Computed values

| compound | case | functional | displacement of H along the outward surface normal after 2.14 fs [Å] | displacement of H along the outward surface normal after 4.97 fs [Å] | displacement of H along the outward surface normal after 9.24 fs [Å] | displacement of H along the outward surface normal after 15.36 fs [Å] |
|---|---|---|---|---|---|---|
| surface obtained by adding 1.7 HF units per nm² to clean Si(100) with p(2×2) dimer buckling | recoil ejection of H from the surface, single trajectory, H bonded to 1 surface Si atom and 0.07 Å lower than the highest atom, given 3.681 eV of kinetic energy along the outward normal, 1.18 nm² supercell, T = 0 K | r2SCAN molecular dynamics | 0.53 | 1.05 | 1.56 | 2.05 |